formula & symmetry & system & measured & functional & remark & specific surface energy [J m-2] \\
\hline
Al₂In₃P₅ & R3m & (112̄0) facet, d_slab = 4.1 Å & - & DFT (PBE) & - & 0.52 \\
niobium diantimonide & C2/m & (010) facet, d_slab = 5.4 Å & - & WC & doubtful: it includes the strain energy of another functional's geometry & 1.45 \\
GeNiRuSi & P2₁ & (001) facet, d_slab = 14.1 Å & - & PET-OMat-S (machine-learned potential) & - & 1.49 \\
tetragonal InTe & I4/mcm & (101) surface, 5.5 Å film & - & SevenNet-l3i5 (machine-learned potential) & - & 0.11 \\
AsIn₃P₂ & I4̄m2 & (100) facet, d_slab = 4.3 Å & - & DFT (PBE) & - & 0.43 \\
ZB gallium monoarsenide & - & (110) facet, d_slab = 10.1 Å & surface energy = 0.86 J/m² (zinc-blende, (110) face) & LAK & doubtful: it includes the strain energy of another functional's geometry & 0.71 \\
PdPtTe₂ & P3̄m1 & (112̄0) facet, d_slab = 10.5 Å & - & WC & doubtful: it includes the strain energy of another functional's geometry & 0.63 \\
hexagonal cadmium(II) telluride & - & (112̄0) facet, d_slab = 11.5 Å & - & DFT (LDA) & doubtful: it includes the strain energy of another functional's geometry & 0.31 \\
GeMo & P2₁3 & (001) facet, d_slab = 5.0 Å & - & DFT (PBE) & - & 1.47 \\
CoRh & R3̄m & (101̄0) facet, d_slab = 4.6 Å & - & PET-OMat-S (machine-learned potential) & - & 2.20 \\
Ga₂In₂K & I4/mmm & (100) facet, d_slab = 11.5 Å & - & DFT (LDA) & doubtful: it includes the strain energy of another functional's geometry & 0.64 \\
CoNi₂Si₆ & Immm & (100) facet, d_slab = 3.8 Å & - & PET-OMat-S (machine-learned potential) & - & 1.38 \\
As₂BaNi₂ & C2/m & (001) facet, d_slab = 7.9 Å & - & MACE-MPA-0 (machine-learned potential) & - & 0.57 \\
B2 YRh & Pm-3m & (110) surface, 19.1 Å film & - & PET-MAD-S 1.6 (machine-learned potential) & - & 1.41 \\
trigonal barium silicide & - & (112̄0) facet, d_slab = 12.2 Å & - & RPBE & doubtful: it includes the strain energy of another functional's geometry & 0.29 \\
Ge₂PtZr & Pmn2₁ & (100) facet, d_slab = 4.1 Å & - & MACE-MPA-0 (machine-learned potential) & - & 1.13 \\
Al₂CoNi & P4/mmm & (110) facet, d_slab = 4.0 Å & - & DFT (PBEsol) & - & 2.17 \\
O₄SiSn & Cmmm & (010) facet, d_slab = 9.8 Å & - & DFT (LDA) & doubtful: it includes the strain energy of another functional's geometry & 1.63 \\
Al₃As₃Ga₂P₂ & R3m & (112̄0) facet, d_slab = 4.0 Å & - & PET-OMAD-S+D3(BJ) (machine-learned potential) & - & 0.93 \\
molybdenum & Im3̄m & (111) facet, d_slab = 4.5 Å & Mo (Im-3m): mean surface energy = 1.96 J/m² (solid at melting point) & DFT (PBE) & doubtful: it includes the strain energy of another functional's geometry & 3.01 \\
Ag₂AlMg & Fm3̄m & (110) facet, d_slab = 9.2 Å & - & DFT (PBE) & - & 0.80 \\
CGePb₂ & R3m & (112̄0) facet, d_slab = 6.1 Å & - & DFT (PBEsol) & doubtful: the cells may differ in a second way, such as a distortion that only some of them made, so their differences needn't come from the stated change & -0.14 \\
CoCu & P6̄m2 & (112̄0) facet, d_slab = 7.4 Å & - & MACE-MPA-0 (machine-learned potential) & - & 1.81 \\
anatase-type zirconium(IV) oxide & - & (110) facet, d_slab = 5.7 Å & ZrO2 (monoclinic, P21/c): mean surface energy = 1.9 J/m² (surface enthalpy, derived from calorimetric data) & MACE-MPA-0 (machine-learned potential) & - & 1.21 \\